First-principles data

Ni2 P2 Zr1 (I4/mmm), ε_biax = +0.5% in the (100) plane / MS-B86bl / calculated electronic band gap: 0.00 eV
Zn2TiPbO6 (R3) / PBE0+SOC (remark: without LO-TO splitting) / highest-frequency Γ mode without LO–TO splitting: 711 cm^-1
C3 Ge1 Pb1 Si2 Sn1 (Cm) / vdW-DF3-opt1 / DOS near E_F (about ±0.4 eV): 0.115 states/eV per atom
Ti1 Zr1 (P-6m2), (1+1) SL / PET-OMat-S (machine-learned potential) / volume: 20.5 A^3/atom
B2 Ca1 O6 Sr2 (C2/m) / r2SCAN+D4 / static relative permittivity: 11.2
TiPt2Se4Te2 (P-3m1), -2% uniaxial strain along [11-20] / r2SCAN+D3(BJ) / lowest zone-centre optic mode frequency (negative when imaginary): 25.83 cm^-1
Ca3 O8 Zn5 (P3m1) / DFT (PBEsol) / hole effective mass (harmonic mean over directions): 1.174 mₑ / arithmetic mean of the Voigt and Reuss shear moduli: 23.26 GPa / Young's modulus (Voigt–Reuss–Hill average): 65.12 GPa / elastic tensor component C11: 150.2 GPa / elastic tensor component C12: 86.68 GPa
Ag2 Hg1 S2 Se2 Sn1 (Fmm2) / BEEF-vdW / arithmetic mean of the Voigt and Reuss shear moduli: 11.43 GPa / Young's modulus (Voigt–Reuss–Hill average): 31.34 GPa / ν (Hill average): 0.370 / polycrystalline longitudinal sound velocity: 3.153 km/s / v_t (polycrystal): 1.431 km/s / elastic-constant Debye temperature T_D: 157.9 K
Ba2 N4 Ti1 Zr1 (P4mm), ε_biax = +2.4% in the (001) plane / DFT (r2SCAN) / calculated direct band gap: 1.191 eV
Al1 As1 O4 (I41/amd) / hybrid DFT (HSE06) / calculated electronic band gap: 4.95 eV
Au1 Ni1 Y1 Zn1 (R3m) / DFT (PBEsol) / elastic tensor component C13: 72.84 GPa / elastic tensor component C33: 113.4 GPa / elastic tensor component C44: 35.92 GPa / ν (Hill average): 0.341 / polycrystalline longitudinal sound velocity: 3.925 km/s / v_t (polycrystal): 1.928 km/s
O6 S1 Sr1 Te1 (R3) / r2SCAN+D3(BJ) / maximum phonon frequency at Γ (simulation cell): 1226 cm^-1